DFT results

When the band of the O-H stretch of hydrogen-bonded OH bonded to Si (one mode per cell) at the reacting site before the step O-Hf(OMe)3* → O-HfH(OMe)2* + H2C=O (earlier: Hf(OMe)4 monomer binds at O-H and loses OMe as MeOH) on α-cristobalite SiO2(101) with a single-silanol density of 4.9 nm⁻² (1.6 nm² surface cell) is calculated with rev-vdW-DF2, the average length of the bonds undergoing the stretching vibration is 0.992 Å.